DFT results

Compound  Space group  System  Theory  Result
MgGaAlO4  P4122  -  r²SCAN  hole polaron effective mass 10 mₑ
Sc2CoAg  P4/mmm, No. 123  -  r2SCAN+SOC  scandium orbital moment m_orb for S ∥ c -0.006 μ_B; μ_orb of Sc (spins ∥ a) -0.006 μ_B
Ba6Au2Ga  Fmmm, No. 69  -  r2SCAN+rVV10  hull distance 0.0 meV/atom; atomization energy per atom 3.14 eV/atom; N(EF) 0.73 per eV per atom; bare Sommerfeld coefficient 15.48 mJ/(mol K²); crystallographic density Dx 5.70 g/cc; formation energy with SOC -0.463 eV/atom
Na3Li3HgCl8  R-3m, No. 166  -  r²SCAN  zz component of the Li electric-field-gradient tensor in its principal axis system -0.013 ×10²¹ V/m²; asymmetry parameter η of the Li EFG tensor 0.05
NaPb2AcSe4  I4/mmm  -  r2SCAN+rVV10  one-dimensional rms displacement of Na atoms at 0 K 0.076 Å; one-dimensional rms displacement of Pb atoms at 0 K 0.040 Å; one-dimensional rms displacement of Ac atoms at 0 K 0.034 Å; one-dimensional rms displacement of Se atoms at 0 K 0.047 Å
Fe3Ga4  C2/m, No. 12  -  r2SCAN+SOC  magneto-crystalline anisotropy energy density K_MCA 0.045 MJ/m³; magneto-crystalline anisotropy energy E_MCA 0.0090 meV per magnetic atom
BaAu2Se2  I41/amd, No. 141  -  r2SCAN+rVV10  magnitude of CQ(Au) 590 MHz; highest Au NQR frequency 298 MHz
hexagonal Pd2Si (10-10) deposited on tetragonal YVO4 (100)  -  -  r2SCAN+rVV10  interface dipole Δ 0.28 eV
Sr2AgAuAs2  P-6m2, No. 187  recoil-free γ-ray resonance absorption by gold-197  r2SCAN+rVV10  quadrupolar splitting for Au 4.67 mm/s; zz component of the Au electric-field-gradient tensor in its principal axis system 44.1 ×10²¹ V/m²; asymmetry parameter η of the Au EFG tensor 0.00
Ca8ZnAl2  C2/m, No. 12  -  r²SCAN  cell volume per atom 32 Å3/atom
La2IrPd3Ge4  P-4m2, No. 115  recoil-free γ-ray resonance absorption by iridium-193  r²SCAN  quadrupolar splitting for Ir -1.36 mm/s; zz component of the Ir electric-field-gradient tensor in its principal axis system -8.82 ×10²¹ V/m²; asymmetry parameter η of the Ir EFG tensor 0.00
TaIrPd  Cmcm, No. 63  recoil-free γ-ray resonance absorption by iridium-193  r²SCAN  quadrupolar splitting for Ir 2.26 mm/s; zz component of the Ir electric-field-gradient tensor in its principal axis system 12.8 ×10²¹ V/m²; asymmetry parameter η of the Ir EFG tensor 0.98